DFT results

Crystal & Method & Computed least direct gap [eV] & Density [g/cm³] & Energy above competing phases [meV/atom] \\
\hline
layered perovskite LiLaTiO4 & HSE06 & 4.16 & 5.01 & 25 \\